First-principles data

DD-r²SCAN run on anatase TiO2, Sn-on-Ti substitution (SnTi), total magnetic moment 1 μB for q = +1 and 0 μB for q = 0 (remark: the host also self-traps holes; from an extrapolated curve; such barriers missed their lab check, and real ones can be far lower) finished: classical barrier to hole trapping by the defect in charge state 0, from configuration-coordinate curves = 0.02 eV, ΔE_b for h⁺ capture (Marcus), initial charge state 0 = 0.04 eV
HISS run on monoclinic ZrO2, Ni-on-Zr substitution (NiZr), total magnetic moment 1 μB for q = +1 and 2 μB for q = 0 (remark: the same atoms are lower as another defect; a lower electronic state was found; the host also self-traps holes; such barriers missed their lab check, and real ones can be far lower) finished: classical barrier to hole trapping by the defect in charge state 0, from configuration-coordinate curves = 0.03 eV, ΔE_b for h⁺ capture (Marcus), initial charge state 0 = 0.03 eV
DD-r²SCAN run on beta-Ga2O3 (C2/m), Li on Ga's site next to a vacancy of O, on the O site with 3 Ga neighbours at a mean 1.91 Å and the Ga site with 6 O neighbours at a mean 2.00 Å, net spin 1 μB at charge -1 and 0 μB at charge -2, in a metastable form at charge -2 (remark: one charge is never the lowest (negative U); one vibration describes it poorly; the host also self-traps holes; from an extrapolated curve; such barriers missed their lab check, and real ones can be far lower) finished: classical barrier to hole trapping by the defect in charge state -2, from configuration-coordinate curves = 1.42 eV
HISS run on alpha-quartz SiO2, Al-on-Si substitution complexed with an As-on-Si substitution (AlSi–AsSi), total magnetic moment 1 μB for q = +1 and 0 μB for q = 0 (remark: the carrier changes its orbital on the way; from an extrapolated curve; such barriers missed their lab check, and real ones can be far lower) finished: classical barrier to hole trapping by the defect in charge state 0, from configuration-coordinate curves = 0.03 eV
HISS run on 4H-SiC (P63mc), vanadium (V, which isn't a vacancy) on Si's site next to a vacancy of Si, on the hexagonal site of Si and the quasi-cubic site of Si, net spin 1 μB at charge -2 and 0 μB at charge -3 (remark: the spin is unsure; a lower electronic state was found; may be a broken-symmetry spin state; such barriers missed their lab check, and real ones can be far lower) finished: classical electron capture barrier at charge -2 from the configuration coordinate diagram = 0.24 eV, Marcus barrier height for electron trapping at the defect with charge -2 = 0.24 eV
HISS run on AlN, vacancy on the Al sublattice complexed with a vacancy on the N sublattice (VAl–VN), total magnetization (μB): 1 for q = +1, 0 for q = 0, metastable minimum for q = 0 (remark: from an extrapolated curve; such barriers missed their lab check, and real ones can be far lower) finished: classical barrier to hole trapping by the defect in charge state 0, from configuration-coordinate curves = 0.59 eV
HSE06 hybrid DFT run on zinc-blende GaAs (F-43m), Zn on Ga's site next to a vacancy of As, net spin 0 μB at charge +2 and 1 μB at charge +1 (remark: one charge is never the lowest (negative U); such barriers missed their lab check, and real ones can be far lower) finished: classical barrier to hole trapping by the defect in charge state +1, from configuration-coordinate curves = 0.00 eV, ΔE_b for h⁺ capture (Marcus), initial charge state +1 = 0.00 eV
HISS run on GaN, Ca-on-Ga substitution complexed with a P-on-N substitution (CaGa–PN), total magnetization (μB): 1 for q = +2, 0 for q = +1, metastable minimum for q = +2 (remark: it has rearranged away from the named sites; one charge is never the lowest (negative U); such barriers missed their lab check, and real ones can be far lower) finished: classical barrier to hole trapping by the defect in charge state +1, from configuration-coordinate curves = 0.06 eV, ΔE_b for h⁺ capture (Marcus), initial charge state +1 = 0.06 eV
r2SCAN meta-GGA run on ZnSe, Se-on-Zn antisite (SeZn), total magnetic moment 0 μB for q = +2 and 1 μB for q = +1 (remark: a lower electronic state was found; the carrier changes its orbital on the way; one charge would lose its carrier to a band; from an extrapolated curve; such barriers missed their lab check, and real ones can be far lower) finished: classical electron capture barrier at charge +2 from the configuration coordinate diagram = 0.28 eV
DD-r²SCAN run on rutile SnO2 (P42/mnm, #136), Ag-on-Sn substitution (AgSn), total magnetic moment 0 μB for q = +1 and 1 μB for q = 0 (remark: a lower electronic state was found; from an extrapolated curve; such barriers missed their lab check, and real ones can be far lower) finished: classical electron capture barrier at charge +1 from the configuration coordinate diagram = 1.10 eV
HISS run on Si, substitutional Pt dopant complexed with a substitutional Sb dopant (PtSi–SbSi), total magnetic moment 1 μB for q = 0 and 0 μB for q = -1 (remark: the spin is unsure; the carrier changes its orbital on the way; from an extrapolated curve; such barriers missed their lab check, and real ones can be far lower) finished: classical electron capture barrier at charge 0 from the configuration coordinate diagram = 0.01 eV, classical barrier to hole trapping by the defect in charge state -1, from configuration-coordinate curves = 1.50 eV
DD-r²SCAN run on HfZrO4 (Pc), W on Hf's site next to interstitial H, net spin 1 μB at charge -2 and 0 μB at charge -3, in a metastable form at charge -3 (remark: such barriers missed their lab check, and real ones can be far lower) finished: classical electron capture barrier at charge -2 from the configuration coordinate diagram = 0.01 eV, Marcus barrier height for electron trapping at the defect with charge -2 = 0.01 eV
DD-r²SCAN run on Si2N2O (Cmc21), O on N's site, net spin 1 μB at charge 0 and 0 μB at charge -1, in a metastable form at charge -1 (remark: one charge is never the lowest (negative U); such barriers missed their lab check, and real ones can be far lower) finished: classical electron capture barrier at charge 0 from the configuration coordinate diagram = 0.18 eV, Marcus barrier height for electron trapping at the defect with charge 0 = 0.16 eV
HSE06 hybrid DFT run on monoclinic HfO2, H interstitial defect complexed with the O self-interstitial (H_{i}–O_{i}), total magnetization (μB): 1 for q = +2, 0 for q = +1, metastable minimum for q = +1 (remark: the pair isn't bound at some charges; one vibration describes it poorly; one charge is only metastable; the host also self-traps holes; from an extrapolated curve; such barriers missed their lab check, and real ones can be far lower) finished: classical barrier to hole trapping by the defect in charge state +1, from configuration-coordinate curves = 0.11 eV, ΔE_b for h⁺ capture (Marcus), initial charge state +1 = 0.08 eV
HSE06 hybrid DFT run on cubic Y2O3 (Ia-3, #206), Cu-on-Y substitution (CuY), Y site with O coordination number 6 and average bond distance 2.28 Å, supercell moment 1 μB for charge +1, 2 μB for charge 0, metastable atomic arrangement for charge +1 (remark: may be a broken-symmetry spin state; the host also self-traps holes; such barriers missed their lab check, and real ones can be far lower) finished: classical barrier to hole trapping by the defect in charge state 0, from configuration-coordinate curves = 0.04 eV, ΔE_b for h⁺ capture (Marcus), initial charge state 0 = 0.06 eV
r2SCAN meta-GGA run on α-Al2O3, Re-on-Al substitution (ReAl), total magnetic moment 1 μB for q = -3 and 0 μB for q = -4 (remark: one charge is never the lowest (negative U); an unsure charge correction; such barriers missed their lab check, and real ones can be far lower) finished: classical electron capture barrier at charge -3 from the configuration coordinate diagram = 0.02 eV, Marcus barrier height for electron trapping at the defect with charge -3 = 0.01 eV
r2SCAN meta-GGA run on wurtzite BeO, F-on-O substitution (FO), total magnetic moment 1 μB for q = 0 and 0 μB for q = -1 (remark: one charge is never the lowest (negative U); such barriers missed their lab check, and real ones can be far lower) finished: classical electron capture barrier at charge 0 from the configuration coordinate diagram = 0.03 eV, Marcus barrier height for electron trapping at the defect with charge 0 = 0.02 eV, ΔE_b for h⁺ capture (Marcus), initial charge state -1 = 2.06 eV
DD-r²SCAN run on InGaZnO4 (P2/m, #10), Hf-on-In substitution complexed with a F interstitial defect (Hf_{In}–F_{i}), ordered cation arrangement, at the In site with 6 O nearest neighbours, mean distance 2.19 Å, net magnetization 0 μB in charge state +2 and 1 μB in charge state +1 (remark: the same atoms are lower as another defect; a lower electronic state was found; from an extrapolated curve; such barriers missed their lab check, and real ones can be far lower) finished: classical electron capture barrier at charge +2 from the configuration coordinate diagram = 0.03 eV
HSE06 hybrid DFT run on h-BN (P63/mmc, #194), N-on-B antisite (NB), total magnetic moment 1 μB for q = +1 and 0 μB for q = 0 (remark: such barriers missed their lab check, and real ones can be far lower) finished: classical barrier to hole trapping by the defect in charge state 0, from configuration-coordinate curves = 0.32 eV, ΔE_b for h⁺ capture (Marcus), initial charge state 0 = 0.28 eV
DD-r²SCAN run on CdTe, Ni-on-Cd substitution (NiCd), total magnetic moment 2 μB for q = 0 and 1 μB for q = -1 (remark: such barriers missed their lab check, and real ones can be far lower) finished: classical electron capture barrier at charge 0 from the configuration coordinate diagram = 0.08 eV, Marcus barrier height for electron trapping at the defect with charge 0 = 0.07 eV, ΔE_b for h⁺ capture (Marcus), initial charge state -1 = 2.20 eV
DD-r²SCAN run on 2H-WSe2, P-on-Se substitution (PSe), total magnetic moment 1 μB for q = 0 and 0 μB for q = -1 (remark: depends on the cell's size; from an extrapolated curve; such barriers missed their lab check, and real ones can be far lower) finished: classical barrier to hole trapping by the defect in charge state -1, from configuration-coordinate curves = 0.43 eV
DD-r²SCAN run on beta-Si3N4 (P63/m, #176), O-on-N substitution complexed with a vacancy on the N sublattice (ON–VN), N sites: CN = 3 to Si, d_avg = 1.73 Å, and CN = 3 to Si, d_avg = 1.74 Å, M = 0 μB (q = 0), 1 μB (q = -1), metastable at q = -1 (remark: from an extrapolated curve; such barriers missed their lab check, and real ones can be far lower) finished: classical electron capture barrier at charge 0 from the configuration coordinate diagram = 0.25 eV
r2SCAN meta-GGA run on zinc-blende AlAs (F-43m), Al on As's site, net spin 1 μB at charge -1 and 0 μB at charge -2 (remark: such barriers missed their lab check, and real ones can be far lower) finished: classical electron capture barrier at charge -1 from the configuration coordinate diagram = 0.03 eV, Marcus barrier height for electron trapping at the defect with charge -1 = 0.02 eV, ΔE_b for h⁺ capture (Marcus), initial charge state -2 = 1.56 eV
HISS run on HfSiO4 (I41/amd, #141), Sb-on-Hf substitution (SbHf), total magnetic moment 1 μB for q = 0 and 0 μB for q = -1 (remark: one charge is never the lowest (negative U); such barriers missed their lab check, and real ones can be far lower) finished: classical electron capture barrier at charge 0 from the configuration coordinate diagram = 1.64 eV, Marcus barrier height for electron trapping at the defect with charge 0 = 1.88 eV, classical barrier to hole trapping by the defect in charge state -1, from configuration-coordinate curves = 1.63 eV, ΔE_b for h⁺ capture (Marcus), initial charge state -1 = 1.16 eV